Calculated properties

According to PET-OMAD-S (machine-learned potential), a $\mathrm{V_{Hf}}^{0}$ center in HfYSb (P4/nmm) (supercell size: 24 atoms, reference: pure elements) has a defect formation enthalpy ΔH$_{f}$ of 1.41 eV.

According to rev-vdW-DF2, a $\mathrm{V_{Ru}}^{0}$ center in Ru$_{2}$ScP$_{2}$ (I4/mmm) (supercell size: 25 atoms, reference: pure elements) (remark: doubtful: it includes the strain energy of another functional's geometry) has a defect formation enthalpy ΔH$_{f}$ of 1.25 eV.

At the DFT-HSE06 level, a $\mathrm{V_{As}}^{0}$ center (next to 1 Al and 3 Ga) in ordered Ga$_{0.8}$Al$_{0.2}$As$_{0.6}$Sb$_{0.4}$ (Cm) (supercell size: 30 atoms, reference: pure elements) (remark: doubtful: it includes the strain energy of another functional's geometry) shows a defect formation enthalpy ΔH$_{f}$ of 3.96 eV.

According to TPSS, a $\mathrm{V_{Zr}}^{0}$ center in TiZr$_{2}$Pb$_{3}$O$_{9}$ (Amm2) (supercell size: 30 atoms, reference: pure elements) (remark: doubtful: it includes the strain energy of another functional's geometry) has a defect formation enthalpy ΔH$_{f}$ of 13.49 eV.

According to DFT-r2SCAN, a neutral P vacancy in LaPdGeP (P4/nmm) (32-atom cell, from the pure elements) has a defect formation enthalpy ΔH$_{f}$ of 1.62 eV.

According to HSE06+D3(BJ), a $\mathrm{O_{i}}^{0}$ center in CaSb$_{2}$F$_{12}$ (C2) (supercell size: 45 atoms, reference: pure elements) (remark: doubtful: it includes the strain energy of another functional's geometry) has a defect formation enthalpy ΔH$_{f}$ of 2.71 eV.

According to DFT-r2SCAN, a $\mathrm{Co_{Al}}^{0}$ center (12-fold site) in Al$_{5}$CoHf (P4/mmm) (supercell size: 28 atoms, reference: pure elements) has a defect formation enthalpy ΔH$_{f}$ of -0.32 eV.

At the DFT-HSE06 level, a $\mathrm{V_{Ag}}^{0}$ center in ZnAgSr$_{2}$ (P4/mmm) (supercell size: 32 atoms, reference: pure elements) (remark: doubtful: it includes the strain energy of another functional's geometry) shows a defect formation enthalpy ΔH$_{f}$ of 0.55 eV.

At the r2SCAN-L level, a neutral Mo-on-W antisite in TiTaWMo (F-43m) (32-atom cell, from the pure elements) (remark: doubtful: it includes the strain energy of another functional's geometry) shows a defect formation enthalpy ΔH$_{f}$ of -0.25 eV.

According to DFT-HSE06, a neutral Pd vacancy in RuRh5Pd2 (I4/mmm) (32-atom cell, from the pure elements) (remark: doubtful: it includes the strain energy of another functional's geometry) has a defect formation enthalpy ΔH$_{f}$ of 1.83 eV.

According to DFT-PBEsol, a neutral Zr interstitial in Na2ZrF6 (P-31m) (27-atom cell, from the pure elements) has a defect formation enthalpy ΔH$_{f}$ of 3.78 eV.

According to r2SCAN+SOC, a $\mathrm{Cu_{i}}^{0}$ center in CuAuK$_{4}$As$_{2}$ (C2/m) (supercell size: 32 atoms, reference: pure elements) (remark: doubtful: it includes the strain energy of another functional's geometry) has a defect formation enthalpy ΔH$_{f}$ of 2.23 eV.

According to DFT-HSE06, a $\mathrm{V_{Te}}^{0}$ center (site 3 of 7) in Zn$_{6}$CdTe$_{7}$ (R3m) (supercell size: 42 atoms, reference: pure elements) (remark: doubtful: it includes the strain energy of another functional's geometry) has a defect formation enthalpy ΔH$_{f}$ of 3.42 eV.

At the DFT-HSE06 level, a $\mathrm{V_{Ge}}^{0}$ center in Cu$_{2}$GeSe$_{3}$ (P31m) (supercell size: 36 atoms, reference: pure elements) (remark: doubtful: it includes the strain energy of another functional's geometry) shows a defect formation enthalpy ΔH$_{f}$ of 0.56 eV.

At the DFT-PBEsol level, a $\mathrm{V_{Pt}}^{0}$ center in Ni$_{4}$Pt$_{4}$Fe (I4/mmm) (supercell size: 27 atoms, reference: pure elements) shows a defect formation enthalpy ΔH$_{f}$ of 2.04 eV.

At the DFT-HSE06 level, a $\mathrm{V_{Cd}}^{0}$ center (site 1 of 5) in ordered Cd$_{0.625}$Zn$_{0.375}$Se$_{0.25}$Te$_{0.75}$ (R3m) (supercell size: 48 atoms, reference: pure elements) (remark: doubtful: it includes the strain energy of another functional's geometry) shows a defect formation enthalpy ΔH$_{f}$ of 2.87 eV.

At the DFT-HSE06 level, a $\mathrm{V_{Ir}}^{0}$ center in Pd$_{3}$IrSc$_{2}$Si$_{4}$ (P$\bar{4}$m2) (supercell size: 40 atoms, reference: pure elements) (remark: doubtful: it includes the strain energy of another functional's geometry) shows a defect formation enthalpy ΔH$_{f}$ of 2.94 eV.

At the PET-OMat-S (machine-learned potential) level, a neutral Hf vacancy in HfPtGe (P31m) (27-atom cell, from the pure elements) shows a defect formation enthalpy ΔH$_{f}$ of 1.78 eV.

At the DFT-PBEsol level, a neutral O interstitial in Sc2Pt3Al (R-3m) (24-atom cell, from the pure elements) shows a defect formation enthalpy ΔH$_{f}$ of -2.89 eV.

According to TM, a neutral Li interstitial in BaSrAl4O8 (Imm2) (28-atom cell, from the pure elements) (remark: doubtful: it includes the strain energy of another functional's geometry) has a defect formation enthalpy ΔH$_{f}$ of 1.45 eV.

At the DFT (LDA) level, a $\mathrm{V_{Ta}}^{0}$ center (next to 5 Pd and 9 Ta) in Pd$_{2}$Ta$_{3}$ (I4/mmm) (Pd-rich case, periodic cell with 25 atoms) (remark: doubtful: it includes the strain energy of another functional's geometry) shows a defect formation enthalpy ΔH$_{f}$ of 3.26 eV.

At the DFT-r2SCAN level, a $\mathrm{N_{i}}^{0}$ center in Ta$_{5}$BaO$_{8}$ (P4/m) (supercell size: 28 atoms, reference: pure elements) shows a defect formation enthalpy ΔH$_{f}$ of -0.26 eV.

At the DFT-r2SCAN level, a $\mathrm{H_{i}}^{0}$ center in TaTi$_{3}$C$_{2}$N$_{2}$ (R$\bar{3}$m) (supercell size: 32 atoms, reference: pure elements) shows a defect formation enthalpy ΔH$_{f}$ of 1.76 eV.

At the PET-MAD-S 1.6 (machine-learned potential) level, a $\mathrm{V_{Y}}^{0}$ center (site 2 of 2) in Ga$_{12}$AgY$_{3}$ (P4/mmm) (supercell size: 32 atoms, reference: pure elements) shows a defect formation enthalpy ΔH$_{f}$ of 2.63 eV.